{"formula": "TiNb2C", "sg": "P63/mmc", "case": "(10-10)-oriented surface, 13.3 Å thick layer", "xc": "SevenNet-0 (machine-learned potential)", "surface energy [J/m2]": 2.6}
{"formula": "Ga4P3Sb", "sg": "I-42m", "case": "(100)-oriented surface, 14.0 Å thick layer", "xc": "optPBE-vdW", "remark": "doubtful: it includes the strain energy of another functional's geometry", "surface energy [J/m2]": 1.2}
{"formula": "YPd3Au4", "sg": "I4/mmm", "case": "(100) surface, 10.2 Å film", "xc": "DFT-r2SCAN", "surface energy [J/m2]": 1.2}
{"formula": "RhZnSn", "sg": "F-43m", "case": "(110)-oriented surface, 6.4 Å thick layer", "xc": "DFT-HSE06", "remark": "doubtful: it includes the strain energy of another functional's geometry", "surface energy [J/m2]": 1.1}
{"formula": "TiV2Mn", "sg": "Immm", "case": "(100)-oriented surface, 5.8 Å thick layer", "xc": "BEEF-vdW", "remark": "doubtful: it includes the strain energy of another functional's geometry", "surface energy [J/m2]": 2.6}
{"formula": "V6Mo2Mn", "sg": "C2/m", "case": "(001)-oriented surface, 18.9 Å thick layer", "xc": "DFT (LDA)", "remark": "doubtful: it includes the strain energy of another functional's geometry", "surface energy [J/m2]": 3.5}
{"formula": "LuSeO3F", "sg": "P21/m", "case": "(010)-oriented surface, 13.8 Å thick layer", "xc": "SevenNet-l3i5 (machine-learned potential)", "remark": "doubtful: the cells may differ in a second way, such as a distortion that only some of them made, so their differences needn't come from the stated change", "surface energy [J/m2]": 0.4}
{"formula": "LaScSe2", "sg": "R-3m", "case": "(11-20)-oriented surface, 15.9 Å thick layer", "xc": "DFT-PBEsol", "surface energy [J/m2]": 1.0}
{"formula": "BaY2S3", "sg": "P-3m1", "case": "(10-10)-oriented surface, 10.3 Å thick layer", "xc": "DFT-HSE06", "remark": "doubtful: it includes the strain energy of another functional's geometry", "surface energy [J/m2]": 1.2}
{"formula": "Ta3Nb2Au", "sg": "P4/mmm", "case": "(101)-oriented surface, 12.6 Å thick layer", "xc": "DFT-r2SCAN", "surface energy [J/m2]": 2.5}
{"formula": "ReGaSi", "sg": "P4/nmm", "case": "(110)-oriented surface, 4.5 Å thick layer", "xc": "DFT-HSE06", "remark": "doubtful: it includes the strain energy of another functional's geometry", "surface energy [J/m2]": 2.4}
{"formula": "FrNbF6", "sg": "R-3", "case": "(11-20)-oriented surface, 8.1 Å thick layer", "xc": "PET-MAD-S 1.6 (machine-learned potential)", "surface energy [J/m2]": 0.1}
{"formula": "YAl3O6", "sg": "C2/c", "case": "(001)-oriented surface, 10.2 Å thick layer", "xc": "DFT-PBEsol", "surface energy [J/m2]": 1.4}
{"formula": "BaCuAs", "sg": "P213", "case": "(001) surface, 6.6 Å film", "xc": "DFT-PBEsol", "surface energy [J/m2]": 0.7}
{"formula": "LiTaCoAl", "sg": "F-43m", "case": "(110)-oriented surface, 4.2 Å thick layer", "xc": "PET-OMat-S (machine-learned potential)", "surface energy [J/m2]": 1.8}
{"formula": "PuCoC2", "sg": "Amm2", "case": "(010)-oriented surface, 6.7 Å thick layer", "xc": "PET-OMat-S (machine-learned potential)", "surface energy [J/m2]": 2.2}
{"formula": "Cd2OSe", "sg": "I-42d", "case": "(110)-oriented surface, 5.9 Å thick layer", "xc": "SevenNet-0+D3(BJ) (machine-learned potential)", "surface energy [J/m2]": 0.6}
{"formula": "Ti5Rh4Pt", "sg": "P4/mmm", "case": "(110)-oriented surface, 8.2 Å thick layer", "xc": "r2SCAN+SOC", "remark": "doubtful: it includes the strain energy of another functional's geometry", "surface energy [J/m2]": 2.1}
{"formula": "Co2Ge3", "sg": "C2/c", "case": "(010)-oriented surface, 7.4 Å thick layer", "xc": "MACE-MPA-0 (machine-learned potential)", "surface energy [J/m2]": 1.0}
{"formula": "Ni2CuAl5", "sg": "R3m", "case": "(11-20)-oriented surface, 5.6 Å thick layer", "xc": "OFR2", "remark": "doubtful: it includes the strain energy of another functional's geometry", "surface energy [J/m2]": 1.4}
{"formula": "Fe2CoNi3", "sg": "P-3m1", "case": "(11-20)-oriented surface, 3.7 Å thick layer", "xc": "DFT-r2SCAN", "surface energy [J/m2]": 2.4}
{"formula": "WRh4Pt4", "sg": "I4/mmm", "case": "(001) surface, 5.8 Å film", "xc": "DFT-PBEsol", "surface energy [J/m2]": 2.8}
{"formula": "MgAu2Ga", "sg": "P63/mmc", "case": "(10-10)-oriented surface, 11.4 Å thick layer", "xc": "DFT-r2SCAN", "surface energy [J/m2]": 1.3}
{"formula": "FeNiSe4", "sg": "P21/c", "case": "(001)-oriented surface, 11.5 Å thick layer", "xc": "DFT-HSE06", "remark": "doubtful: it includes the strain energy of another functional's geometry", "surface energy [J/m2]": 0.5}
{"formula": "RhPdZnGa", "sg": "P4mm", "case": "(110)-oriented surface, 6.4 Å thick layer", "xc": "DFT (LDA)", "remark": "doubtful: it includes the strain energy of another functional's geometry", "surface energy [J/m2]": 1.6}
{"formula": "Ca4Ag2ZnGa", "sg": "R-3m", "case": "(11-20)-oriented surface, 12.8 Å thick layer", "xc": "MACE-MPA-0 (machine-learned potential)", "surface energy [J/m2]": 0.6}
{"formula": "Ta7Mo", "sg": "I4/mmm", "case": "(100)-oriented surface, 4.6 Å thick layer", "xc": "r2SCAN+rVV10", "surface energy [J/m2]": 2.9}
{"formula": "Au3Zn", "sg": "P-6m2", "case": "(11-20)-oriented surface, 5.8 Å thick layer", "xc": "SevenNet-0 (machine-learned potential)", "surface energy [J/m2]": 0.7}
{"formula": "Ag2HgBr4", "sg": "I-42m", "case": "(101)-oriented surface, 16.1 Å thick layer", "xc": "DFT-r2SCAN", "surface energy [J/m2]": 0.1}
{"formula": "AgCu4", "sg": "C2/m", "case": "(001)-oriented surface, 12.4 Å thick layer", "xc": "DFT-PBEsol", "surface energy [J/m2]": 1.9}
{"formula": "BaSrRu2O6", "sg": "I-42m", "case": "(100)-oriented surface, 8.3 Å thick layer", "xc": "DFT-HSE06", "remark": "doubtful: it includes the strain energy of another functional's geometry", "surface energy [J/m2]": 1.0}
{"formula": "CuZrP2", "sg": "P4/nmm", "case": "(100)-oriented surface, 5.3 Å thick layer", "xc": "DFT-PBEsol", "surface energy [J/m2]": 1.6}